Simulation summary

| Formula | System | Method | Remark | Shortest N_ads–Hf_surf bond distance [Å] | Shortest H-bond distance r(H···O), adsorbate N-H donor [Å] | Largest change in N-H bond length on adsorption [Å] |
|---|---|---|---|---|---|---|
| NH3 adsorbed on fluorinated monoclinic HfO2(001), with 7.6 bridging F per nm² | coverage 0.95 per nm², intact | r2SCAN+rVV10 | one of several forms of this termination; the surface is metastable, as it has a lower form | 2.33 | 2.15 | 0.010 |